Computed values

the gas-phase reaction YH3 + NH3 → YH2(NH2) + H2 was studied in ωB97M(2)//PBE0-D3(BJ) (remark: not checked against measurements), where its enthalpy of reaction at 298 K equals -114.7 kJ/mol.
the gas-phase reaction SiH2Cl2 → SiH2Cl + Cl was studied in ωB97M-V//PBE0-D3(BJ) (remark: not checked against measurements), where its enthalpy of reaction at 298 K equals 467.4 kJ/mol.
Within ωB97M-V//PBE0-D3(BJ), the gas-phase reaction CHF3 → CF3 + H (remark: not checked against measurements) is found to have an enthalpy of reaction at 298 K of 445.7 kJ/mol.
Within PBE0-D3(BJ), the gas-phase reaction Nb((CH3)3CN)(N(CH3)2)3 → Nb((CH3)3CN)(CH3NCH2)(N(CH3)2) + HN(CH3)2 (remark: not checked against measurements) is found to have an enthalpy of reaction at 298 K of 227.1 kJ/mol and a reaction entropy change, ΔSr, at 298 K and 1 bar of 168 J/(mol K).